FeCo3 (P4/mmm) by DFT-r2SCAN -> maximum on-site magnetic moment 2.99 μB, spontaneous magnetization 2.23 T, magnitude of the spin polarisation of the Fermi-level density of states 69 %, energy of the lowest non-ferromagnetic order relative to the ferromagnetic state 150 meV per magnetic atom
Cu2 Mn1 Te5 W1 (C2) by r2SCAN+rVV10 (remark: the magnetic order is undecided) -> maximum on-site magnetic moment 3.91 μB, spontaneous magnetization 0.18 T, magnitude of the spin polarisation of the Fermi-level density of states 38 %, energy of the lowest non-ferromagnetic order relative to the ferromagnetic state 0.0 meV per magnetic atom
Cr1 Fe2 Ga1 O6 (R3) by r2SCAN+U -> maximum on-site magnetic moment 3.94 μB, spontaneous magnetization 0.35 T, energy of the lowest non-ferromagnetic order relative to the ferromagnetic state -146 meV per magnetic atom
Ba7 K1 Ni8 O24 (P6̄m2) by DFT-r2SCAN -> maximum on-site magnetic moment 0.05 μB, spontaneous magnetization 0.02 T, magnitude of the spin polarisation of the Fermi-level density of states 57 %
Bi1 Ni2 O6 Sc1 (Pmc2₁) by r2SCAN+U (remark: the magnetic order is undecided) -> maximum on-site magnetic moment 1.32 μB, spontaneous magnetization 0.22 T, magnitude of the spin polarisation of the Fermi-level density of states 97 %, energy of the lowest non-ferromagnetic order relative to the ferromagnetic state 2 meV per magnetic atom
MoMn3AlAs4 (Pmn21) by r2SCAN+rVV10 -> maximum on-site magnetic moment 3.76 μB, spontaneous magnetization 0.80 T, magnitude of the spin polarisation of the Fermi-level density of states 6 %, energy of the lowest non-ferromagnetic order relative to the ferromagnetic state 12 meV per magnetic atom
Ag2 Cu1 O4 P1 (P2₁/c) by r2SCAN+rVV10 (remark: the magnetic order is undecided) -> maximum on-site magnetic moment 0.67 μB, spontaneous magnetization 0.11 T, magnitude of the spin polarisation of the Fermi-level density of states 71 %, energy of the lowest non-ferromagnetic order relative to the ferromagnetic state -0.1 meV per magnetic atom
Cr2VO5 (P21/c) by r2SCAN+U -> maximum on-site magnetic moment 2.39 μB, spontaneous magnetization 0.00 T, energy of the lowest non-ferromagnetic order relative to the ferromagnetic state -38 meV per magnetic atom